DFT-PBEsol gives the Ge(Sb) defect in rhombohedral AlGaPSb in R3m (25% Ge-doped) an electronic density of states near the Fermi level (within about 0.4 eV) of 0.145 states/eV per atom. DFT-PBEsol gives the V(Si)[0] defect (next to 3 C) in trigonal GeSi3C3Sn in P3m1 (32-atom simulation cell) an electronic density of states near the Fermi level (within about 0.4 eV) of 0.097 states/eV per atom.